Calculated properties

We ran DFT-r2SCAN on Al<sub>2</sub>Sr<sub>3</sub>As<sub>4</sub> (C2/c) and found that its calculated lowest direct bandgap is 1.545 eV.
We ran rVV10 on PdSe<sub>2</sub> (P2<sub>1</sub>/c) (-2% biaxial strain in the (001) plane) (remark: doubtful: the gap is so narrow that the bands may be crossed or inverted) and found that its calculated lowest direct bandgap is 0.391 eV.